First-principles data

HfZrAl in P63/mmc; vdW-DF; c33: 181.3 GPa; c44: 57.04 GPa; Poisson's ratio from the Hill-averaged bulk and shear moduli: 0.284; longitudinal sound speed in the polycrystalline material: 4.729 km/s; shear sound speed (polycrystalline): 2.599 km/s; Debye temperature ΘD from the average sound velocity: 313.2 K